{"formula": "single Os atom adsorbed on Si(111) with a monolayer of Cl (one atop each top-layer Si atom)", "xc": "r2SCAN+rVV10", "remark": "this method missed its lab check on metal adatoms; one such structure, met by chance", "adsorption energy relative to the gas-phase atom after incorporation into or restructuring of the surface [eV]": -5.776}
{"formula": "isolated Co adatom on Cu(111) with 25% Ti in the top layer", "xc": "r2SCAN+rVV10", "remark": "this method missed its lab check on metal adatoms; functionals disagree on its spin; the added element's arrangement is assumed; one such structure, met by chance", "adsorption energy relative to the gas-phase atom after incorporation into or restructuring of the surface [eV]": -4.195}
{"formula": "W adatom on Pt(100)", "xc": "r2SCAN+rVV10", "remark": "this method missed its lab check on metal adatoms; a lower site may have been missed; one such structure, met by chance", "adsorption energy relative to the gas-phase atom after incorporation into or restructuring of the surface [eV]": -8.908}